{"formula": "N on O's site in amorphous InGaZnO4 of low density (5.53 g/cm³)", "case": "at an O site originally bonded to Ga at 1.86 Å, Zn at 1.94 Å, In at 2.32 Å, In at 2.40 Å, Fermi level at the conduction band minimum, against ½N2 and ½O2", "xc": "r2SCAN", "remark": "a learned potential made the glass; not checked against measurements, and a related check on crystals missed; one site in one model", "defect formation energy, q = +1 [eV]": 5.80, "defect formation energy, q = -1 [eV]": 4.12}
{"formula": "monoclinic HfO2", "sg": "P21/c", "case": "Y on Hf's site, net spin 1 μB at charge 0 and 0 μB at charge -1", "xc": "DD-r2SCAN", "remark": "the same atoms are lower as another defect; the host also self-traps holes; such values missed their lab check", "vertical optical ionization energy, hole to the valence band, initial charge state 0 [eV]": 2.35}
{"formula": "diamond cubic Si", "sg": "Fd-3m", "case": "Cl on Si's site, charge +2, spin 1/2, about C2v symmetry, nucleus: Si with 3 Si at 2.31 to 2.32 Å, with the most spin, mean of 2 alike", "xc": "r2SCAN on HSE06 geometries", "net spin within the atom's Voronoi cell [electrons]": 0.259}
{"formula": "α-cristobalite SiO2(101) with single silanols (one OH per surface Si) at 4.9 per nm²", "case": "reaction O-AlMe2* + H → O-AlMe* + CH4 (ligand's removal by a hydrogen atom; following O-H* + AlMe3 → O-AlMe2* + CH4; the grafted Al is bonded to one O and one OH of the surface), 1.63 nm² supercell", "xc": "r2SCAN+rVV10", "remark": "not checked against measurements", "energy of adsorption before reaction, with negative values for bound states [eV]": -0.10, "reaction energy after desorption of the gaseous product, relative to the separated reactants [eV]": -0.96, "energy change from separated reactants to products still adsorbed on the surface [eV]": -1.18, "energy of desorption of the gaseous product [eV]": 0.22}
{"formula": "bare Ru(0001) slab", "case": "surface Ru atom (bonded to H and 9 Ru, and to B of the adsorbate; level with the adsorbate-free surface's top heavy atom; one of 3 alike) beside the adsorbed product of the step BH3 → BH2* + H*, at a coverage of 0.99/nm²", "xc": "r2SCAN ΔSCF on r2SCAN+rVV10 geometries", "remark": "its lab check passed, but had no case like this; the product may have lower forms", "Ru 3d5/2 core-level binding energy relative to E_F (calibrated against one experimental peak) [eV]": 279.81, "binding energy offset of the ruthenium 3d5/2 photoemission peak from the substrate's own peak [eV]": -0.19, "initial-state term of ΔE_B(Ru 3d5/2) relative to the substrate line [eV]": -0.23, "final-state relaxation term in BE(Ru 3d5/2) − BE(substrate Ru 3d5/2) [eV]": 0.04}